Co6PtNi2Al3 (C2/m), Va_Co⁰ (next to 4 Al, 4 Co, 3 Ni and 1 Pt), 24-site supercell, all Δμ = 0 relative to the elemental phases / MACE-MPA-0 (machine-learned potential) / energy of formation 1.13 eV